compound; space group; theory; remark; electron effective mass m* [m_0]
Sr4SiIBr3; #215; PBE; doubtful: the gap is so narrow that the bands may be inverted; 0.13
Hf2SnSiO8; I-4m2; PBEsol; -; 0.54